near-interface carbon interstitial in SiO2/4H-SiC(1-100), 1.0 Å into the amorphous SiO2 from interface 2, bonded to 1 C + 1 O at charge +2, bonded to 1 C + 1 O + 1 Si at charge -2 by TASK (remark: one site in one model; includes a wider rearrangement of the stack; the defect moves or rebonds away from this site; not converged with the cell's size; the same calculation in HSE06 missed its lab check) -> U_eff = E(q+1) + E(q−1) − 2E(q) at q = +1 -0.34 eV, U_eff = E(q+1) + E(q−1) − 2E(q) at q = 0 3.95 eV, U_eff = E(q+1) + E(q−1) − 2E(q) at q = -1 0.04 eV